{"formula": "amorphous In-Ga oxide (In:Ga = 2:1)", "case": "O atom (bonded to 3 In and 1 Ga; to 2 In and 1 Ga without the defect; 3.13 Å from the defect) at an O vacancy (charge 0; the missing O was bonded to 1 In and 2 Ga; nearest metals In at 1.5 Å, Ga at 1.9 Å, In at 3.2 Å, Ga at 3.2 Å and Ga at 3.4 Å)", "xc": "LAK on r2SCAN geometries", "remark": "such values missed their lab check; a learned potential made the glass; includes a lasting rearrangement of the glass", "NQCC C_Q for ¹⁷O [MHz]": 2.41}